Computed values

Crystal; Case; Method; Remark; Lowest harmonic frequency in the band [cm-1]; Position of the band's highest-lying mode in the harmonic approximation [cm-1]
(101) surface of α-cristobalite SiO2 with 4.9 Q³ silanols/nm²; band of the rock of CH3 bonded to O (2 modes per cell) at the reacting site after the step O-HfCl3* + MeOH → O-HfCl2(OMe)* + HCl (earlier: HfCl4 binds at O-H and loses Cl as HCl), 1.6 nm² cell; r2SCAN+rVV10; "such values missed their lab check in r2SCAN+rVV10; the product may have lower forms"; 1172; 1182